Simulation summary

PBEsol predicts that a sheet of CrI3 (+1.5% biaxial strain in its plane) has an average distance from each atom to its closest neighbor of 2.699 Å, a vertical distance between the top and bottom atoms of 3.060 Å, a shortest Cr–neighbor distance in the first coordination shell of 2.699 Å and a longest Cr–X distance (X = first-shell neighbor) of 2.699 Å. r2SCAN predicts that Th2N2BrCl (P21/m) ((001) biaxial strain, ε_∥ = +3%, ε_⊥ = 0) has an average distance from each atom to its closest neighbor of 2.662 Å, a shortest Br–neighbor distance in the first coordination shell of 3.366 Å and a longest Br–X distance (X = first-shell neighbor) of 4.218 Å.